First-principles data

Al<sub>2</sub>WO<sub>6</sub> (space group P-31m, No. 162), (11-20) slab, terminated by 3 O, with Al<sub>2</sub>W beneath | r2SCAN | filled surface states above valence top 0.39 eV | tensile surface stress averaged over directions -0.4 N/m
BaTa<sub>2</sub>O<sub>6</sub> (space group Pmma, No. 51), (001) slab, terminated by 2 O, with Ta<sub>2</sub>O<sub>2</sub> beneath | r2SCAN | filled surface states above valence top 0.54 eV | tensile surface stress averaged over directions 2.4 N/m